First-principles data

MgHgS2 (space group P-4m2); r²SCAN; elastic constant (C11) 90.3 GPa; elastic constant (C12) 37.3 GPa; elastic constant (C13) 52.0 GPa; elastic constant (C33) 67.3 GPa; elastic constant (C44) 25.2 GPa; elastic constant (C66) 10.3 GPa
Cu2Sr3Ba (space group C2/m); r2SCAN+rVV10; elastic constant (C44) 11.2 GPa; elastic constant (C55) 8.5 GPa; elastic constant (C66) 10.2 GPa; elastic constant (C15) 4.3 GPa; elastic constant (C25) -0.6 GPa; elastic constant (C35) 2.0 GPa
Cs2CO3 (space group P21/c); r²SCAN; elastic constant (C11) 40.0 GPa; elastic constant (C12) 14.8 GPa; elastic constant (C13) 16.3 GPa; elastic constant (C22) 43.5 GPa; elastic constant (C23) 21.3 GPa; elastic constant (C33) 23.9 GPa
Ba2Au3Al (space group Pmm2); r²SCAN; elastic constant (C44) 13.1 GPa; elastic constant (C55) 19.9 GPa; elastic constant (C66) 18.3 GPa
Zr4N (space group Pm-3m); r²SCAN; elastic constant (C11) 208 GPa; elastic constant (C12) 102 GPa; elastic constant (C44) 89.8 GPa
Mo2InBi3O12 (space group C2/c); r²SCAN; elastic constant (C44) 30.1 GPa; elastic constant (C55) 33.0 GPa; elastic constant (C66) 37.5 GPa; elastic constant (C15) -20.1 GPa; elastic constant (C25) -0.5 GPa; elastic constant (C35) -15.8 GPa
aluminum thiophosphate (space group I222); r2SCAN+rVV10; elastic constant (C44) 10.1 GPa; elastic constant (C55) 8.3 GPa; elastic constant (C66) 2.4 GPa
Ni4Rh3 (space group C2/m); r²SCAN; elastic constant (C11) 371 GPa; elastic constant (C12) 187 GPa; elastic constant (C13) 135 GPa; elastic constant (C22) 311 GPa; elastic constant (C23) 180 GPa; elastic constant (C33) 364 GPa
SnScLa (space group I4/mmm); r²SCAN; elastic constant (C11) 98.2 GPa; elastic constant (C12) 41.2 GPa; elastic constant (C13) 33.0 GPa; elastic constant (C33) 121 GPa; elastic constant (C44) 30.9 GPa; elastic constant (C66) 58.0 GPa
Au2ZrSc (space group Pm); r²SCAN; elastic constant (C11) 163 GPa; elastic constant (C12) 108 GPa; elastic constant (C13) 73.1 GPa; elastic constant (C22) 204 GPa; elastic constant (C23) 103 GPa; elastic constant (C33) 232 GPa
AgAu2Sn4 (space group C2/m); r²SCAN; elastic constant (C46) 13.7 GPa
TaTiCAs (space group P6_3mc); r²SCAN; elastic constant (C11) 353 GPa; elastic constant (C12) 110 GPa; elastic constant (C13) 138 GPa; elastic constant (C33) 381 GPa; elastic constant (C44) 181 GPa